Calculated properties

compound	space group	system	method	remark	substitutional energy [eV]
FrYO₂	P6₃/mmc	S replacing O (S(O)), 1 in 16	PBEsol	-	2.1
Rh₃Bi₂S₂	R-3m	Al replacing Rh (Al(Rh)), 1 in 12	PBEsol	-	0.3
Ti₄CuGaN₂	P-6m2	Au replacing Cu (Au(Cu)), 1 in 4	HSE06	-	-1.1
Hf₂Nb₂TiC₅	R3m	Zr replacing Ti (Zr(Ti)), 1 in 4	r²SCAN+rVV10	-	0.1
MAX-phase Mo₂GaC	-	Hf replacing Mo (Hf(Mo)), 1 in 16	r²SCAN+SOC	doubtful: it includes the strain energy of another functional's geometry	-1.5
Ba₂Bi₂O₇	Imma	As replacing Bi (As(Bi)) (site 1 of 2), 1 in 8	r2SCAN	-	-0.6
L12 VRh₃	-	Bi replacing Rh (Bi(Rh)), 1 in 24	PBEsol	-	1.6
Cu₃GaAl₂Se₆	C2	As replacing Se (As(Se)) (site 4 of 6), 1 in 12	PBEsol	-	1.3
In2AlTe4	I-42m	Ge substituting for In, 1 in 8	r2SCAN	doubtful: it relaxed to a cell whose proportions differ from the given one's by over 8%	0.9
Ca₂MgAsSb	Cmc2₁	Sc replacing Ca (Sc(Ca)) (9-fold site), 1 in 12	LDA	doubtful: it includes the strain energy of another functional's geometry	1.0
tetragonal perovskite BaTiO₃	-	Sr replacing Ba (Sr(Ba)), 1 in 8	HSE06	doubtful: it includes the strain energy of another functional's geometry	-0.1
Nb3Ir	Pm-3n	As substituting for Ir, 1 in 8	HSE06	-	0.8